Simulation summary

Within RPBE on r2SCAN+rVV10 geometries, a polar Pca2_1 HfO$_{2}$(001) slab between the W faces of two WN(0001) electrodes shorted together (8-cation-layer monodomain film, abrupt interfaces, NiAs-type WN electrodes strained to match, cubic fluorite as the polarization reference) (remark: the same calculation in r2SCAN+rVV10 missed its lab check; the electrode is strained by up to 6.7%; includes any change in the interface's bonding) is found to have an electron barrier change ΔΦ$_{n}$ upon polarization switching (away from the electrode minus toward it) of -0.40 eV.

Within LAK + Landauer transport, the fcc Ir(111)/hcp Ti(0001)/fcc Ir(111) junction with 7 atomic layers of Ti (written from the bottom layer up, lattice-matched with 16:13:16 surface cells, strains up to 1.8%, close-packed rows misoriented by 14° at the lower interface and 14° at the upper, upper lead a twin of the lower) (remark: the same calculation in r2SCAN missed its lab check on sharp joins of pure metals; an idealized interface) is found to have a specific resistance of 4.31 fΩ m², a mean electron reflection probability of 88.9 % and a Landauer conductance divided by cross-sectional area of 0.2066 ×10¹⁵ S/m².

A Si interstitial in zirconium monosilicide (ZrSi) (space group Cmcm) was studied in PBEsol + transition-state theory with r2SCAN vibrations (remark: the same calculation in r2SCAN missed its lab check on diffusion in compounds; a lower path may exist), where its log₁₀ of the defect's own diffusivity parallel to b (cm²/s, not multiplied by defect concentration) at 300 °C equals -23.5.

bond cleavage in Ta(NH$_{2}$)I$_{2}$* yielding Ta(NH$_{2}$)I* + I* on ε-TaN(10$\bar{1}$1) terminated by N atoms was studied in harmonic transition-state theory on rev-vdW-DF2 (remark: this method missed its lab check on barriers), where its log₁₀ of the forward rate constant k$_{f}$ (s⁻¹) at 200 °C equals 10.9, its log₁₀ of the forward rate constant k$_{f}$ (s⁻¹) at 300 °C equals 11.1, its log₁₀ of the forward rate constant k$_{f}$ (s⁻¹) at 400 °C equals 11.3 and its log10 of the site-normalized backward rate constant in s⁻¹ at unit coverages, 300 °C equals 6.5.